Computed values

- β-Si₃N₄(0001) surface with 6.0 Cl atoms and 6.0 NH groups per nm², reaction MoF6 → MoF5(Cl)* + F* (in which the surface's Si-Cl bond parts, with what it took from the surface in brackets), 10 Pa gas pressure, 1.50 nm² cell: transition-state theory on r2SCAN+rVV10 (remark: this method missed its lab check on sticking probabilities) Arrhenius activation energy of the surface reaction starting from the adsorbed state at 250 °C 1.69 eV, log10 A (s⁻¹), reaction from the adsorbed state, 250 °C 10.9, log10 k_fwd (k_fwd in s⁻¹, adsorbed reactant) at 250 °C -5.3, log10 of the reactive uptake coefficient at 250 °C -19.2
- bare W(110), reaction SiH3(NSi2H6) → SiH2(NSi2H6)* + H* at a full inhibitor layer of aniline (bound by aniline → C6H6N* + ½ H2; 2.7 per nm²), 1.48 nm² cell, gas at 10 Pa: transition-state theory on rev-vdW-DF2//r2SCAN+rVV10 (remark: not checked against measurements; from a constrained structure, not a true saddle; the inhibitors move aside, over an unknown barrier; the rate leaves out the wait in a deeper state, so may be far too fast; the top may be a constrained point on the way into the layer; with estimated vibrations) Arrhenius activation energy of the surface reaction starting from the adsorbed state at 250 °C 0.37 eV, log10 k_fwd (k_fwd in s⁻¹, adsorbed reactant) at 250 °C 8.5, log kb (base 10, backward reaction, s⁻¹) at 250 °C -3.0, log10 of the reactive uptake coefficient at 250 °C -2.8
- bare (0001) face of ruthenium, reaction RuCp2 → C10H9Ru* + H* (by C-H scission; RuCp2 = bis(cyclopentadienyl)ruthenium) at a full inhibitor layer of ethanol (bound by EtOH → C2H5O* + ½ H2; 5.7 per nm²), 10 Pa gas pressure, 1.57 nm² cell: transition-state theory on r2SCAN+rVV10 (remark: not checked against measurements; an unconfirmed saddle; the inhibitors move aside, over an unknown barrier; with estimated vibrations) Arrhenius activation energy of the surface reaction starting from the adsorbed state at 250 °C 0.81 eV, log10 A (s⁻¹), reaction from the adsorbed state, 250 °C 12.1, log10 k_fwd (k_fwd in s⁻¹, adsorbed reactant) at 250 °C 4.3
- bare (110) face of molybdenum, reaction [C8H17O3P]H* + MoCl5 → [C8H17O3P]MoCl4* + HCl at a full inhibitor layer of octylphosphonic acid (bound by OctPO3H2 → PC8H18O3* + ½ H2; 5.9 per nm²), 10 Pa gas pressure, 1.54 nm² cell: transition-state theory on rev-vdW-DF2//r2SCAN+rVV10 (remark: not checked against measurements; from a constrained structure, not a true saddle; the adsorbed precursor is ionized, so this holds only at about one per cell; with estimated vibrations) Arrhenius activation energy of the surface reaction starting from the adsorbed state at 400 °C 8.11 eV, log10 k_fwd (k_fwd in s⁻¹, adsorbed reactant) at 400 °C -48.7
- a-Al₂O₃ with an OH site density of 7.2 sites/nm², reaction [C8H19O3P]* + Mo(CO)6 → [C8H19O3P]Mo(CO)5* + CO at a full inhibitor layer of octylphosphonic acid (bound by OctPO3H2 → OctPO3H2*; 4.5 per nm²), 10 Pa gas pressure, 1.11 nm² cell: transition-state theory on optB88-vdW//r2SCAN+rVV10 (remark: not checked against measurements; from a constrained structure, not a true saddle; one patch of a glass that a learned potential made; the reference layer relaxed to a lower form; the slab has a lower form; with estimated vibrations) Arrhenius activation energy of the surface reaction starting from the adsorbed state at 250 °C 5.31 eV, log10 k_fwd (k_fwd in s⁻¹, adsorbed reactant) at 250 °C -38.9, log10 of the reactive uptake coefficient at 250 °C -49.8
- hydroxylated monoclinic ZrO2(-111), with 4.5 bridging OH per nm², carrying the product of O-H* + Ru(dmpd)2 → O-Ru(dmpd)* + Hdmpd, reaction Ru(dmpd)* + H2 → RuH(dmpd)* + H* (with that H on an atom that held the fragment), 10 Pa gas pressure, 1.33 nm² cell: transition-state theory on HSE06-D3(BJ)//r2SCAN+rVV10 (remark: not checked against measurements; includes a rearrangement of the surface; the precursor's own reaction is doubtful) Arrhenius activation energy of the surface reaction starting from the adsorbed state at 250 °C 0.86 eV, log10 k_fwd (k_fwd in s⁻¹, adsorbed reactant) at 250 °C 5.5, log₁₀ of the forward reaction rate per surface site (s⁻¹) at 250 °C, back reaction ignored -1.0
- product state of O-H* + Ru(EtCp)(NC4H4) → O-Ru(EtCp)* + pyrrole on a-Ta₂O₅ at 4.7 OH nm⁻², reaction Ru(EtCp)* + H2 → RuH* + EtCpH, 10 Pa gas pressure, 1.27 nm² cell: transition-state theory on ωB97M-V//r2SCAN+rVV10 (remark: not checked against measurements; a lower path may exist; one patch of a glass that a learned potential made; the slab has a lower form) Arrhenius activation energy of the surface reaction starting from the adsorbed state at 250 °C 1.70 eV, log10 k_fwd (k_fwd in s⁻¹, adsorbed reactant) at 250 °C -3.8, log kb (base 10, backward reaction, s⁻¹) at 250 °C 5.0, log₁₀ of the forward reaction rate per surface site (s⁻¹) at 250 °C, back reaction ignored -10.6
- clean TiN(100) surface, reaction MoO2(acac)2 → C10H13MoO6* + H* (by C-H scission, on the surface's metal atoms; MoO2(acac)2 = bis(acetylacetonato)dioxomolybdenum), 10 Pa gas pressure, 1.78 nm² cell: transition-state theory on optB88-vdW//r2SCAN+rVV10 (remark: r2SCAN+rVV10 missed its lab check on sticking probabilities; crowded by its periodic images; the adsorbed molecule has a nearly broken bond; with estimated vibrations) Arrhenius activation energy of the surface reaction starting from the adsorbed state at 250 °C 1.06 eV, log10 k_fwd (k_fwd in s⁻¹, adsorbed reactant) at 250 °C 2.1
- a-TiO₂ with 4.1 OH nm⁻², bearing O-Ru(C₅H₅)(CO)₂* from O-H* + CpRu(CO)2Et → O-Ru(C₅H₅)(CO)₂* + C₂H₆, reaction Ru(C5H5)(CO)2* + H2 → RuH(C5H5)(CO)2* + H* (with that H on an atom that held the fragment), 10 Pa gas pressure, 1.46 nm² cell: transition-state theory on HSE06-D3(BJ)//r2SCAN+rVV10 (remark: not checked against measurements; one patch of a glass that a learned potential made) Arrhenius activation energy of the surface reaction starting from the adsorbed state at 250 °C 1.31 eV, log10 k_fwd (k_fwd in s⁻¹, adsorbed reactant) at 250 °C -0.9, log₁₀ of the forward reaction rate per surface site (s⁻¹) at 250 °C, back reaction ignored -8.6
- (101) face of α-cristobalite (SiO₂) bearing 4.9 silicon–hydrogen bonds per square nanometer, reaction Si-H* + RuO4 → Si-(RuO4·H)*, 10 Pa gas pressure, 1.63 nm² cell: transition-state theory on r2SCAN+rVV10 (remark: this method missed its lab check on sticking probabilities; a lower, reacted state exists) Arrhenius activation energy of the surface reaction starting from the adsorbed state at 250 °C 0.40 eV, log10 A (s⁻¹), reaction from the adsorbed state, 250 °C 11.9, log10 k_fwd (k_fwd in s⁻¹, adsorbed reactant) at 250 °C 8.1, log kb (base 10, backward reaction, s⁻¹) at 250 °C -18.1, log10 of the reactive uptake coefficient at 250 °C -4.8
- Si(100)-(2×1), with one H on each dimer atom, carrying the product of RuO4 → RuO3* + O* (with further changes of bonds, opening one of the surface's Si-Si bonds, with one of its O inserted into a bond of the surface), reaction RuO(μ-O)2* + H2 → RuH(OH)(μ-O)2*, 1.18 nm² cell, gas at 10 Pa: transition-state theory on r2SCAN+rVV10 (remark: not checked against measurements; its electronic state is in doubt; the precursor's own reaction is doubtful; the reference surface relaxed to a lower form; the surface rearranged as it relaxed) Arrhenius activation energy of the surface reaction starting from the adsorbed state at 250 °C 0.14 eV, log10 A (s⁻¹), reaction from the adsorbed state, 250 °C 11.5, log₁₀ of the forward reaction rate per surface site (s⁻¹) at 250 °C, back reaction ignored 2.7
- a-HfO₂ with an OH site density of 6.7 sites/nm², reaction O-H* + GaMe3 → O-GaMe2* + CH4 (GaMe3 = trimethylgallium) at a full inhibitor layer of (dimethylamino)trimethylsilane (bound by SiMe3(NMe2) + H* → SiC3H9* + C2H7N; 2.5 per nm²), less one molecule per cell,, 10 Pa gas pressure, 1.19 nm² cell: transition-state theory on rev-vdW-DF2//r2SCAN+rVV10 (remark: not checked against measurements; one patch of a glass that a learned potential made; with estimated vibrations) Arrhenius activation energy of the surface reaction starting from the adsorbed state at 250 °C 0.31 eV, log10 k_fwd (k_fwd in s⁻¹, adsorbed reactant) at 250 °C 10.1, log kb (base 10, backward reaction, s⁻¹) at 250 °C -5.9, Arrhenius-form activation energy for release of the gaseous product from the surface at 250 °C 0.11 eV, decadic logarithm of the rate constant for release of the gaseous product from the surface in s⁻¹ at 250 °C 11.6, log10 of the reactive uptake coefficient at 250 °C -1.7